Calculated properties

| Crystal | Symmetry | System | Theory | Remark | Result |
|---|---|---|---|---|---|
| free-standing Hf0.5Zr0.5O2 slab (parent phase: polar orthorhombic Pca21, orientation: (100), cation layers: 8) | - | polar axis c, Hf and Zr in alternate planes, with 2 × (O replaced by 2 F) on each face per 26 Å² cell | r2SCAN+rVV10 | not checked against measurements | ECN of cation layer 1 from the P+ surface 6.6; ECN of cation layer 2 from the P+ surface 6.8; ECN of cation layer 3 from the P+ surface 6.8; ECN of cation layer 4 from the P+ surface 6.8; ECN of cation layer 5 from the P+ surface 6.8; ECN of cation layer 6 from the P+ surface 6.8 |
| amorphous HfO2 film surface with an areal OH density of 6.7/nm² | - | reaction [C4H10O3P]* + Ru(tmm)(CO)3 → [C4H10O3P]Ru(tmm)(CO)2* + CO (Ru(tmm)(CO)3 = tricarbonyl(trimethylenemethane)ruthenium) at a full inhibitor layer of butylphosphonic acid (bound by BuPO3H2 + OH* → PC4H10O3* + H2O; 3.3 per nm²), less one molecule per cell,, 1.19 nm² cell, gas at 10 Pa | transition-state theory on r2SCAN+rVV10 | not checked against measurements; an unconfirmed saddle; one patch of a glass that a learned potential made; the separated products may be too high; with estimated vibrations | log10 of the site-normalized net reaction rate in s⁻¹ at 150 °C, with competing channels neglected -13.1; log10 of the site-normalized net reaction rate in s⁻¹ at 250 °C, with competing channels neglected -10.7; log10 of the site-normalized net reaction rate in s⁻¹ at 350 °C, with competing channels neglected -9.1 |
| adsorbed CH3C(CH2)(CH3)N on Si-terminated Mo5Si3(110) | - | - | rev-vdW-DF2 | - | smallest bond length between C of the adsorbate and Si of the surface 1.96 Å; smallest bond length between N of the adsorbate and Si of the surface 1.83 Å; smallest bond length between N of the adsorbate and Mo of the surface 2.12 Å; longest intra-adsorbate C-C bond length 1.58 Å; adsorbate C–N bond length 1.51 Å |
| Si-terminated TaSi2(10-12) with an adsorbed O atom | - | - | RPBE//rev-vdW-DF2 | the same calculation in rev-vdW-DF2 missed its lab check; the surface itself rearranges | energy of formation from H2O(g) and H2(g) -1.01 eV |
| Ti substituting for one Cu atom at a depth of 1.2 Å in Cu(110) | - | - | rev-vdW-DF2 | - | vertical offset of Ti above the highest atoms of the clean substrate -1.06 Å; Ti displacement from the ideal lattice site 0.10 Å; d_min(Ti–Cu) 2.55 Å; Bader charge of the titanium atom 1.21 e; maximum host-atom displacement 0.12 Å |
| a-InGaZnO4 (cooling rate 270 K/ps) | - | O atom (bonded to 1 Ga and 2 Zn; 2.70 Å from the defect) at an O vacancy (charge +2; the missing O was bonded to 1 In, 1 Ga and 1 Zn; nearest metals Zn at 2.0 Å, In at 2.3 Å, Ga at 2.5 Å, Zn at 3.1 Å and In at 3.3 Å) | r2SCAN | such values missed their lab check; a learned potential made the glass | ¹⁷O QCC (C_Q) 5.69 MHz; EFG tensor asymmetry 0.51 |
| hexagonal 4H-NdScO3 | - | stress-free | LDA | not checked against measurements; the 4H hexagonal cell's phonons weren't tested | energy difference ΔE relative to the perovskite structure 662.7 meV per formula unit |
| amorphous In-Ga-Zn oxide (In:Ga:Zn = 1:3:6) | - | O atom (bonded to 1 In, 1 Ga and 1 Zn; 2.75 Å from the defect) at interstitial H (charge -1; as H on metal; nearest metals Ga at 1.6 Å, In at 2.4 Å, Zn at 2.9 Å, Ga at 2.9 Å and Ga at 3.0 Å) | r2SCAN | not checked against measurements; a learned potential made the glass; usually not the lowest form at this charge; without the cell's charged background, about 0.2 eV higher per unit of positive charge; with the core hole its sign may differ | ΔEB(O 1s, initial state) with respect to the pristine-film O average -0.27 eV; initial-state ΔBE(O 1s) vs. the same atom without the defect -0.01 eV |
| hydrolysis of the Ge-Ge bond in Ge(GeH3)2(OH)-GeH3 (a cluster model of germanium) in aqueous solution | - | 3 further explicit waters, in pure water, direct path with no adduct | ωB97M-V/C-PCM//B3LYP-D4 | this method missed its lab check | Gibbs free energy of the reactant complex relative to the separated reactants at 25 °C 18.3 kJ/mol; G(intermediate) − G(separated reactants) at 25 °C (bond broken, new group on the center) 138.6 kJ/mol; relative Gibbs energy of the post-reaction complex (25 °C, separated reactants as zero) 22.5 kJ/mol |
| Si(111), with one H on each top Si atom, then modified (added HCl: 5.2 per nm²) | - | recoil ejection of SiCl3 from the surface, kick along the outward normal to the group SiCl3 as a whole, which has 1 Si-Si bond to the surface and whose Si lies 1.72 Å below the highest atom, 1.15 nm² cell at 0 K, one trajectory after a recoil of 6.102 eV | r2SCAN molecular dynamics | - | largest displacement of any substrate atom when the SiCl3(SiH2) fragment breaks free of the surface 1.09 Å |
| pristine W(110) | - | reaction HfCp(NMe2)3 → Hf(C5H5)(NMe2)2* + NMe2* (HfCp(NMe2)3 = (cyclopentadienyl)tris(dimethylamido)hafnium) at a full inhibitor layer of methanesulfonic acid (bound by MeSO3H → CH3SO3* + ½ H2; 6.1 per nm²), 1.48 nm² cell | rev-vdW-DF2//r2SCAN+rVV10 | not checked against measurements; a surface atom is drawn up, over an unknown barrier; from a constrained structure, not a true saddle; its electronic state is in doubt | transition-state energy relative to the separated reactants 7.51 eV; activation energy from the adsorbed state 8.23 eV; shift of the transition-state energy by the inhibitor, inhibited less uninhibited surface, each at its best site 9.89 eV |
| clean monoclinic WO3(001) | - | ordered monolayer of the thiol C12H10S (R-SH → RS* + H*, R = biphenyl-4-yl, H* on a surface anion) | r2SCAN+rVV10 on rev-vdW-DF2 geometries | not checked against measurements; a small difference, which magnifies errors; at one density or more, protons moved, so the layer isn't quite the equation's product | reaction energy ΔEr per molecule inserted into the monolayer (from 1.84 to 3.69 molecules/nm², negative if downhill) -1.6 eV |
| single gas-phase pair of neutral As and Ag atoms | - | lowest electronic state found, relative to the separate atoms | scalar-relativistic LDA | not checked against measurements | interaction energy at a separation of 0.8 Å 444.6 eV; interaction energy at a separation of 0.9 Å 278.1 eV; interaction energy at a separation of 1 Å 171.7 eV; interaction energy at a separation of 1.1 Å 105.4 eV; interaction energy at a separation of 1.2 Å 64.72 eV; interaction energy at a separation of 1.3 Å 39.73 eV |
| MFM capacitor at V = 0 (film: Pca21 Hf0.5Zr0.5O2 (001), both electrodes: W (110)) | - | 8 cation planes thick, ordered alloy, at -1% biaxial strain, bcc W strained to fit the film, abrupt single-domain model, polarization counted from cubic fluorite | TASK on r2SCAN+rVV10 geometries | the same calculation in HSE06 missed its lab check | electron SBH at the interface on the tail side of the polarization vector 2.01 eV; EC − EF at the interface that the polarisation points towards 2.27 eV; hole injection barrier at the electrode from which the polarization points away 3.35 eV; Φp (P pointing toward the interface) 3.10 eV |
| pre-reaction complex of the gas-phase ligand exchange InF3 + Si2H6 → InHF2 + SiH3SiH2F | - | singlet | r2SCAN-D4//ωB97X-D3(BJ) | not checked against measurements | enthalpy relative to the separated reactants at 298 K -42.3 kJ/mol |
| α-quartz SiO2 | P3_221, #154 | Pt at the Si position, net spin 1 μB at charge -3 and 0 μB at charge -4 | HSE06 | one charge is never the lowest (negative U); an unsure charge correction | transition level (-3/-4) above Ev 7.16 eV; transition level (-3/-4) below Ec 0.66 eV |
| a-Si3N4 slab terminated by NH2 (4.3 nm⁻²) and NH (4.3 nm⁻²) | - | reaction N-H* + SiMe2Cl2 → N-SiMe2Cl* + HCl (SiMe2Cl2 = dichlorodimethylsilane), 1.16 nm² cell, gas at 10 Pa | transition-state theory on r2SCAN+rVV10 | this method missed its lab check on sticking probabilities; its edge-sharing tetrahedra may be unusually reactive; one patch of a glass that a learned potential made; the slab has a lower form | Arrhenius activation energy of the reaction from the adsorbed state at 250 °C 0.61 eV; log10(A / s⁻¹) for the reaction from the adsorbed state at 250 °C 12.4; log10(k/s⁻¹) from the adsorbed state at 250 °C 6.6; log10 of the reactive sticking coefficient at 250 °C -6.4 |
| zinc blende AlN doped with 41.7% Lu on the cation sites | - | stress-free, one quasi-random Al28Lu20N48 cell | PBEsol | not checked against measurements | energy difference from the wurtzite phase, E − E_wurtzite 99.1 meV per formula unit |
| the reaction HCOOH* → COOH* + H* on Ir(111) precovered with 11.6 F per nm² | - | 1.03 nm² cell | harmonic transition-state theory on RPBE//rev-vdW-DF2 | any barrier to entering the layer is left out | log10 γ (reaction probability per gas-phase collision with the surface, no blocking by the layer, 300 °C) -6.3 |
| the reaction (Cp)* → CHCHCHCHCH* on Si-terminated PtSi(011) (axes b < a < c) | - | - | harmonic transition-state theory on r2SCAN+rVV10//rev-vdW-DF2 | the same calculation in rev-vdW-DF2 missed its lab check on barriers | log10 kf(200 °C) in s⁻¹ -5.5; log10 kf(300 °C) in s⁻¹ -2.1; log10 kf(400 °C) in s⁻¹ 0.4; base-10 logarithm of the reverse reaction rate constant in s⁻¹ at 300 °C -1.2 |
| hydrogenated amorphous silicon carbon nitride (SiCN:H) with 39 at.% H (model composition Si36N22C28H54) | - | reaction Si-CH3 + CH3OH → Si-OCH3 + CH4 of one molecule with one Si-CH3 bond, at one 1.86 Å bond picked for a low product, with the attacked Si bonded to 1 H, 2 N and 1 C, and the leaving C to 3 H and 1 Si at angles of 105°, 107° and 120° to the bond | rev-vdW-DF2 on r2SCAN+rVV10 geometries | barely checked against measurements; the glass is a bond-switching model; probably about 0.2 eV too low, to judge by coupled cluster on molecules | TS energy (relative to the isolated molecule and bare glass) 2.10 eV; E_act with respect to the molecule's most favorable state next to the bond 2.42 eV |
| cyclo[CH(SiH3)CHCHCHCH] adsorbed on Si/Ti-terminated C54-TiSi2(131) (axes a < b < c) | - | - | rev-vdW-DF2 | - | zero-point energy change on adsorption (ΔZPE) -0.05 eV; total net Bader charge summed over the adsorbate atoms -1.56 e; change in work function due to adsorption of one adsorbate per 1.11 nm² -0.22 eV; highest unscaled harmonic adsorbate frequency ω_max 3109 cm^-1 |
| homogeneous gas reaction Ga(CH3)3 + H → Ga(CH2)(CH3)2 + H2 (abstraction by H) | - | - | PW6B95-D3(BJ)//ωB97X-D3(BJ) | - | ΔHr(T = 298 K) -17.3 kJ/mol |
| cleavage of the SiH(OH)-Si backbond by F⁻ in water on an edge of the H-capped Si10 cage model of Si(100) | - | 3 further explicit waters, etchant at 1 mol/L, associative path | LC-ωPBE-D3(BJ)/SMD//B3LYP-D4 | this method missed its lab check; no saddle was found, so a constrained structure stands in for it | Gibbs energy change from the separated reactants to transition state 2 (Si–Si bond scission) at 25 °C 68.9 kJ/mol |
| LuPdGa | Pnma | r2SCAN structure, axes b < a < c | LAK + Boltzmann transport with a constant mean free path | not checked against measurements | transverse ordinary magnetoresistance Δρ/ρ0 (three-axis mean, B × mean free path = 100 T·nm) 2.3 %; transverse ordinary magnetoresistance Δρ/ρ0 (three-axis mean, B × mean free path = 1000 T·nm) 50 %; longitudinal orbital MR (three-axis average, field × mean free path = 100 T nm) 1.2 %; longitudinal orbital MR (three-axis average, field × mean free path = 1000 T nm) 19 % |
| the aqueous conversion of [VF(OH)(H2O)4]⁺ (octahedral, triplet) to [VF(OH)(H2O)3]⁺ (trigonal bipyramidal, triplet) | - | balanced by liquid water | r2SCAN-D4/SMD//B3LYP-D4 with no outer waters | not checked against measurements | ΔG° at 25 °C 20.0 kJ/mol |
| aqueous [ZnCl(H2O)5]⁺ | - | octahedral, singlet | ωB97M-V/SMD//B3LYP-D4 with 12 explicit outer waters | - | total intrinsic atomic orbital (IAO) charge on the outer waters 0.30 e |
| alpha-SnO | P4/nmm | vacancy of O next to a vacancy of O, charge +2, atom: Sn with 2 O at 2.18 to 2.20 Å, 2.1 Å from the defect | r2SCAN | the vacancy's electrons may be shared out unevenly | Sn Bader charge q (ground state) 0.69 e; defect-induced change in the Bader charge on tin -0.63 e |
| gas-phase dissociative electron attachment e⁻ + ZnMe(StBu) → Zn(StBu)⁻ + CH3 | - | - | ωB97M-V//ωB97X-D3(BJ) | not checked against measurements | minimum energy thermochemically required for the reaction at 0 K 1.45 eV |
| gaseous SbH2F | - | name: fluorodihydridoantimony | ωB97M-V without VV10//ωB97X-D3(BJ) | - | net dipole moment 2.54 D |
| pristine Mo(110) surface | - | reaction Cl* + AlMe2* → AlMe2Cl (ligand's removal by a reducing agent's fragment; following AlMe2Cl → AlMe2* + Cl*; the grafted Al is bonded to three Mo of the surface), 1.12 nm² cell | transition-state theory on r2SCAN+rVV10 | not checked against measurements; the products lie above the transition state | log10 of the rate constant in s⁻¹ at 100 °C 5.7; log10 of the rate constant in s⁻¹ at 200 °C 7.1; log10 of the rate constant in s⁻¹ at 300 °C 8.0; log10 of the rate constant in s⁻¹ at 400 °C 8.6 |
| polar orthorhombic (Pca21) HfO2 with Sm on 6.25% of the cation sites and compensating vacancies on 1.56% of the O sites | - | stress-free, one quasi-random Hf30Sm2O63 cell, uniform polarization reversal with oxygen crossing the cation planes, through Pbcm | r2SCAN+rVV10 | this method missed its lab check; real films switch at far lower fields | intrinsic switching field from the maximum slope of the energy path, forward 18.2 MV/cm; backward intrinsic coercive field (maximum-slope estimate from the switching path) 17.9 MV/cm |